| Formula | Space group | Functional | Magnetic moment [Bohr magnetons per atom] |
|---|---|---|---|
| NaRu(OH)6 | R-3 | r2SCAN+rVV10 | 0.0 |